amorphous SiO$_{2}$ surface with OH at an areal density of 4.1 nm⁻², Sn atom (in C8H25N4Sn; bonded to 4 N, and to O of the surface) of reacted Sn(NMe2)4 (turned into C8H25N4Sn (with H from the slab, on O)), at a coverage of 0.69/nm² by PBEsol ΔSCF on r2SCAN+rVV10 geometries (remark: not checked against measurements; one small patch, and a learned potential made the glass; the surface is metastable, as it has a lower form; other products may be lower) -> core-level Sn 3d5/2 binding-energy shift (relative to Sn bonded to 4 N in gaseous Sn(NMe2)4) 0.52 eV